formula; space group; functional; formation energy per atom [eV/atom]
Mn2Sn3O8 (manganese tin oxide); P6_3mc, hexagonal; HSE06; -1.72